Simulation summary

formula & space group & case & theory & result \\
\hline
Cd$_{2}$Cs$_{2}$OSe$_{2}$ & C2/m, #12 & (010) facet, t$_{film}$ = 6.5 Å & DFT-PBEsol & electron affinity 2.8 eV \\
SrPbSn2O6 & I-42m & - & MACE-MPA-0 (machine-learned potential) & volume 14 Å³/atom \\